Calculated properties

## rhombohedral Sb(0001) surface [No. 166], film 18.4 angstroms in thickness
PW91 results
density of electronic states g(E) within roughly 0.2 eV on either side of the Fermi level: 0.104 states/eV per atom

## C54 Ge2Ti(100) surface, film 11.2 angstroms in thickness
r²SCAN results
density of electronic states g(E) within roughly 0.2 eV on either side of the Fermi level: 0.585 states/eV per atom